Simulation summary

With HSE06 on r2SCAN+rVV10 geometries, we obtain for an α-PbO₂-type (TiO₂)_16 cell with Zn occupying 1 and Ta occupying 2 of the Ti positions (energetically preferred among sampled configurations, mechanically free) (remark: the same calculation in r2SCAN+rVV10 missed its lab check; the rutile cell can't hold a distortion that may lower it; these methods wrongly put other TiO2 phases below rutile; the α-PbO2-type cell's phonons weren't tested) an energy relative to the rutile phase of -10.8 meV per formula unit. With PBE0-D3(BJ)/SMD//B3LYP-D4, we obtain for the wet-etch step in which aqueous F⁻ breaks the Hf-O bond of the HfO₂ cluster model Hf(OH)₃-OHf(OH)₃ (2 additional explicit waters, etchant concentration 1 mol L⁻¹, via initial coordination of the entering ligand to the metal, not the lowest route located) (remark: this method missed its lab check; the metal has fewer neighbors than in many solids, so may react far more easily than its film; the metal may hold too few waters; ωB97M-V's barriers on metals are below measured ones; forms with a further bridge, which can be much lower, were left out) a Gibbs energy barrier at 25 °C (largest rise from the reactants or any minimum reached first) of 47.9 kJ/mol.